Simulation summary

low-density a-InGaZnO₄ model with ρ = 5.53 g·cm⁻³, Zn atom (bonded to 4 O; 2.88 Å from the defect) at interstitial H (charge -1; as a hydroxyl; nearest metals Ga at 2.4 Å, Zn at 2.5 Å, Zn at 2.5 Å, Zn at 2.9 Å and Ga at 3.1 Å); LAK on r2SCAN geometries (remark: such values missed their lab check; a learned potential made the glass; it may ionize in a larger cell; metals trap two of the electrons, and in HSE06 such forms are almost never as stable as charge +1; includes a lasting rearrangement of the glass); ⁶⁷Zn quadrupolar coupling constant C_Q: 25.4 MHz
polar orthorhombic (Pca21) ZrO2 with In on 6.25% of the cation sites and compensating vacancies on 1.56% of the O sites, stress-free, one quasi-random Zr30In2O63 cell; r²SCAN (remark: not checked against measurements); a lattice parameter: 5.285 Å; b: 5.080 Å; unit-cell parameter c: 5.114 Å
gas-phase reaction Ge(SMe)4 → Ge(SMe)3 + SMe; a collision-limit estimate on CCSD(T)//PBE0-D3(BJ) (remark: not checked against measurements); log10 of an upper bound on the high-pressure rate constant in s⁻¹ at 200 °C: -13.8; log10 of an upper bound on the high-pressure rate constant in s⁻¹ at 300 °C: -7.9; log10 of an upper bound on the high-pressure rate constant in s⁻¹ at 400 °C: -3.8
the gas-phase dissociation SiFI⁺ → SiF + I⁺; ωB97M-V//ωB97X-D3(BJ) (remark: not checked against measurements); D(0 K): 3.93 eV
a-InGaZnO (In:Ga:Zn = 2:1:1), Zn atom (bonded to 4 O; 3.28 Å from the defect) at an O vacancy holding one H (charge +1; as H on metal; the missing O was bonded to 2 In and 2 Zn; nearest metals Zn at 2.0 Å, In at 2.2 Å, In at 2.2 Å, Zn at 2.5 Å and Zn at 3.5 Å); r²SCAN (remark: such values missed their lab check; a learned potential made the glass); ⁶⁷Zn quadrupolar coupling constant C_Q: 14.0 MHz; η_Q: 0.47
monoclinic HfO₂ (P21/c) missing 1.56% of its O atoms, with the resulting vacancies uncompensated, lattice-matched to the (001) plane of the polar phase at 0% biaxial strain, in its own lowest-energy orientation, Hf₃₂O₆₃ supercell; LDA (remark: not checked against measurements); shortest cell edge in the pseudocubic setting: 4.976 Å; intermediate pseudocubic lattice parameter: 5.181 Å; long-axis lattice parameter of the pseudocubic cell: 5.195 Å
HfSiO4 (space group I41/amd), vacancy of O next to a vacancy of Si, charge -1, spin 1/2, about C1 symmetry, nucleus: Hf with 8 O at 2.05 to 2.27 Å, 2.05 Å from the atom with the most spin; PBEsol on HSE06 geometries (remark: this charge is never the stable one); integrated spin magnetization in the atom's Voronoi volume: 0.000 electrons
SiH₄ on Mo(111); rev-vdW-DF2 (remark: this method missed its lab check; some starts fell apart, so it may be short-lived); adsorbate binding energy (negative = attractive): -1.35 eV
HF on Rh(111); rev-vdW-DF2 (remark: this method missed its lab check on binding energies); harmonic free energy of adsorption at 10 Pa and 200 °C: 0.69 eV; harmonic free energy of adsorption at 10 Pa and 300 °C: 0.87 eV; harmonic free energy of adsorption at 10 Pa and 400 °C: 1.04 eV
Si(100)-(2×1), with one H on each dimer atom, band of the rock of CH3 bonded to Si (mixed with the antisymmetric Si-C stretch of CH3 bonded to Si; the 3rd highest in wavenumber of 3 such; 3 modes per cell) at the reacting site after the step Si-H* + SiMe3(NMe2) → Si-SiMe3* + HNMe2, 1.2 nm² cell; GGA-PBEsol (remark: not checked against measurements; the product may have lower forms; rough, from few k-points); in-plane infrared intensity I_x + I_y per cell: 13 km/mol
a-SiO₂ with a surface OH coverage of 4.1 per nm², reaction [C4H9O3P]H* + Hf(OtBu)4 → [C4H9O3P]Hf(OtBu)3* + tBuOH (Hf(OtBu)4 = tetrakis(tert-butoxo)hafnium) at a full inhibitor layer of butylphosphonic acid (bound by BuPO3H2 + OH* → PC4H10O3* + H2O; 3.4 per nm²), 1.45 nm² supercell; optB88-vdW//r2SCAN+rVV10 (remark: not checked against measurements; a chelated product may be lower; one patch of a glass that a learned potential made; the slab has a lower form); reaction energy from the separated reactants to the adsorbed products: -1.10 eV; energy of the separated products relative to the separated reactants: -1.32 eV
gas-phase reaction HfCl2(NH2)2 → HfCl2(NH2) + NH2; ωB97M-V//PBE0-D3(BJ) (remark: not checked against measurements); bond dissociation enthalpy, ΔH_298: 444.2 kJ mol⁻¹; ΔG_rxn at 298 K and 1 bar: 398 kJ mol⁻¹; ΔG_rxn at 500 K and 1 bar: 368 kJ mol⁻¹; ΔG_rxn at 700 K and 1 bar: 338 kJ mol⁻¹
Ge(111):Cl, reaction SiH2Cl2(g) + Cl* → H* + SiHCl3(g) (exchange with a surface group; the two bonds swap partners) at a surface Ge atom, 1.25 nm² surface cell; rev-vdW-DF2//r2SCAN+rVV10 (remark: not checked against measurements); adsorption energy prior to reaction, negative for binding: -0.22 eV; overall reaction energy, from separated reactants to separated products: -0.27 eV; reaction energy from separated reactants to adsorbed products, before desorption: -0.54 eV; ΔE_des of the gaseous product: 0.27 eV
tetragonal PTO, tungsten interstitial; r²SCAN (remark: the spin is unsure; a lower state may be missing); number of unpaired spins in charge state +2: 0.0; number of unpaired spins in charge state 0: 2
zinc telluride (ZnTe) (space group F4̄3m, no. 216), γ-line for a rigid shift of 1/2[11̄0] on the (111) plane, on the shuffle plane; r²SCAN; magnitude of the slip displacement vector: 4.324 Å
a single Ru adatom on Ir(110); transition-state theory on r2SCAN+rVV10 with PBEsol's prefactor (remark: this method missed its lab check on barriers; functionals disagree on its spin; the slab's magnetism may be an artefact); adatom hop rate per path along the second-easiest diffusion direction at 25 °C: 1.9e-16 s⁻¹; adatom hop rate per path along the second-easiest diffusion direction at 100 °C: 7.5e-11 s⁻¹; adatom hop rate per path along the second-easiest diffusion direction at 250 °C: 0.00017 s⁻¹; adatom hop rate per path along the second-easiest diffusion direction at 400 °C: 0.59 s⁻¹
pristine am-Al₂O₃ surface, surface Al atom (bonded to 5 O; 2.4 Å below the adsorbate-free surface's top heavy atom) beside reacted AlMe2Cl (split into C2H6Al (on Al and O) and Cl (on Al)), 0.90 nm⁻² coverage; HSE06 ΔSCF on r2SCAN+rVV10 geometries (remark: its lab check passed, but had no case like this; one small patch, and a learned potential made the glass; other products may be lower); Al 2p3/2 chemical shift referenced to the substrate's own Al 2p3/2 line: 0.04 eV
aqueous [WO(HO2)(H2O2)(O2)(OH)], roughly pentagonal bipyramidal, singlet, ligand bound by 3 O and 2 OH, protonated at O and coordinated O ×2; ligand, in any protonation state: peroxide; ωB97M-V/SMD//B3LYP-D4 with no outer waters; lowest Wiberg bond order from W to the ligand's O: 0.62; highest Wiberg bond order from W to the ligand's O: 0.75; lowest Wiberg bond order from W to the ligand's OH: 0.12; highest Wiberg bond order from W to the ligand's OH: 0.33; Wiberg bond index for W–O(oxido): 1.82; Wiberg index for the tungsten–hydroxide bond: 0.80
an isolated pair of neutral K and Lu atoms, lowest electronic state found, relative to the separate atoms; scalar-relativistic r2SCAN (remark: not checked against measurements); interatomic potential energy U(r) at r = 0.3 Å: 7806.0 eV; interatomic potential energy U(r) at r = 0.35 Å: 5200.3 eV; interatomic potential energy U(r) at r = 0.4 Å: 3584.8 eV; interatomic potential energy U(r) at r = 0.45 Å: 2508.6 eV; interatomic potential energy U(r) at r = 0.5 Å: 1787.4 eV; interatomic potential energy U(r) at r = 0.6 Å: 973.8 eV
the gas-phase ion-pair formation e⁻ + TaCl5(NMe3) → TaCl5⁻ + NMe3⁺ + e⁻; PBE0-D3(BJ)//ωB97X-D3(BJ) (remark: not checked against measurements); 0 K thermochemical limit for the reaction: 6.08 eV
O vacancy in a-In₂O₃, realization no. 2 of the 180-atom cell, electron chemical potential at the CBM, atomic reference ½O₂; HSE06 (remark: a learned potential made the glass; not checked against measurements); lowest defect formation energy over all sites, charge state +2: 1.03 eV; lowest defect formation energy over all sites, charge state 0: 2.23 eV
gas-phase reaction ZnH(OtBu) → Zn + tBuOH; PBE0-D3(BJ) (remark: not checked against measurements); ΔH‡ (298 K), one step: 255.2 kJ mol⁻¹; molar entropy of activation for one step at 298 K and 1 bar: 17 J/(mol K)
the gas-phase reaction La(iPr)3 → LaH(iPr)2 + propene; ωB97M-V//PBE0-D3(BJ) (remark: not checked against measurements); reaction enthalpy at 298 K: 108.3 kJ mol⁻¹; ΔG_rxn at 298 K and 1 bar: 55 kJ mol⁻¹; ΔG_rxn at 500 K and 1 bar: 16 kJ mol⁻¹; ΔG_rxn at 700 K and 1 bar: -22 kJ mol⁻¹
eta2-CuAl (space group C2/m, no. 12), J ∥ [010] on (101), single crystal, Fuchs-Sondheimer-type diffuse surfaces with p = 0; r2SCAN + a Boltzmann size-effect model (remark: not checked against measurements; its bulk resistivity comes from a calculation that missed its lab check); resistivity of a 5 nm wide square wire at 295 K: 25.5 μΩ·cm; resistivity of a 10 nm wide square wire at 295 K: 14.7 μΩ·cm; resistivity of a 20 nm wide square wire at 295 K: 9.21 μΩ·cm
loss of one Br atom from adsorbed AlBrI₃ to the surface, forming AlI₃* and Br*, on Al-terminated Al₃Ti(110); optB88-vdW//rev-vdW-DF2 (remark: the same calculation in rev-vdW-DF2 missed its lab check); activation energy from the adsorbed reactant: 0.91 eV
the reaction AlH3(N(CH3)3)* → AlH2(N(CH3)3)* + H* on Al/Ni-terminated NiAl(110) precovered with 22.4 Ni per nm², 0.94 nm² cell; RPBE//rev-vdW-DF2 (remark: the top lies below the separated reactants or products); apparent activation energy relative to the gas-phase reactant: -1.99 eV; coverage-induced shift of the transition-state energy from its clean-surface value, both relative to the gas phase: -1.04 eV
vacuum-separated Hf₀.₅Zr₀.₅O₂ (101) slab containing 8 cation planes and constructed from the non-centrosymmetric orthorhombic structure (space group Pca2_1), polar axis c, Hf and Zr in alternate planes, with 1 × (O replaced by N on the positive face and H⁺ added on the negative face) per 37 Å² cell; r2SCAN+rVV10 (remark: not checked against measurements; sensitive to the arrangement of H; the k-mesh can miss a band edge); bulk-referenced electron affinity (positive polarization face): 1.94 eV; depth of the bulk conduction band minimum below the vacuum level of the negative polar face: 1.56 eV
a-Ta₂O₅ with a surface OH coverage of 4.7 per nm², reaction O-H* + HfCl4 → O-HfCl3* + HCl at a full inhibitor layer of acetic acid (bound by AcOH + OH* → C2H3O2* + H2O; 3.9 per nm²), less one molecule per cell,, in-plane cell area 1.27 nm², pressure of the gas 10 Pa; transition-state theory on HSE06-D3(BJ)//r2SCAN+rVV10 (remark: not checked against measurements; one patch of a glass that a learned potential made; other bonds change too; the slab has a lower form; with estimated vibrations); log10 of net reaction events per site per second at 150 °C, disregarding competing reactions: 4.2; log10 of net reaction events per site per second at 250 °C, disregarding competing reactions: 4.1; log10 of net reaction events per site per second at 350 °C, disregarding competing reactions: 4.1
wurtzite AlN with Zn on 16.7% of the cation sites and Ti on 16.7% of the cation sites, stress-free, one quasi-random Al32Zn8Ti8N48 cell, lowest unconstrained path found for polarization reversal in 48 formula units; GGA-PBEsol (remark: not checked against measurements); switching barrier E_b: 81.8 meV per formula unit
SiF3CH3 adsorbed on Ru/Si-terminated CsCl-type RuSi(110); detailed balance with unit sticking on optB88-vdW//rev-vdW-DF2 (remark: the same calculation in rev-vdW-DF2 missed its lab check on binding energies); log10 of the desorption rate constant in s⁻¹ at 200 °C: 12.0; log10 of the desorption rate constant in s⁻¹ at 300 °C: 12.5; log10 of the desorption rate constant in s⁻¹ at 400 °C: 12.8
Al_3 on θ-TaN(0001) terminated by 1 ML NH at the next N sites, most stable 3D or vertical isomer; GGA-PBEsol (remark: an idealized termination); shortest Al-Al distance in the cluster: 2.65 Å; d_min(N_surf): 1.92 Å; Q_Bader of the cluster: 2.80 e; cluster-projected net spin moment, Hirshfeld scheme: 0.0 μB; adhesion energy of the cluster to the support, without cluster relaxation energy (positive = attractive): 5.73 eV
a-Si₃N₄ with 4.3 NH₂/nm² and 4.3 NH/nm², reaction N-H* + GeCl4 → N-GeCl3* + HCl, in-plane cell area 1.16 nm², pressure of the gas 10 Pa; transition-state theory on r2SCAN+rVV10 (remark: this method missed its lab check on sticking probabilities; its edge-sharing tetrahedra may be unusually reactive; one patch of a glass that a learned potential made; the slab has a lower form); log10 of the reaction probability at 250 °C: -2.2